| Crystal | Theory | Remark | Change in zero-point energy upon adsorption [eV] | net QTAIM charge on the adsorbate [e] | ΔWF on adsorption, 1.35 nm² per adsorbate [eV] | Highest harmonic vibrational frequency of the adsorbate [cm^-1] |
|---|---|---|---|---|---|---|
| SiBrCl3/Mo3Si(110) (Si-terminated) | rev-vdW-DF2 | an adsorbed state has a lower form, perhaps behind a barrier | 0.01 | -0.04 | -0.33 | 584 |